Computed values

r2SCAN predicts that Si substituting for Mo at the (211) twin boundary in C11b MoSi2 (most stable site, one antisite atom per 0.85 nm²) has a minimum Si-Si interatomic distance measured from the antisite atom of 2.33 Å, a minimum Si-Mo separation at the Si antisite of 2.73 Å, a Bader partial charge of the Si antisite defect atom of 0.01 e and a Voronoi cell volume of the Si antisite atom of 15.6 Å^3.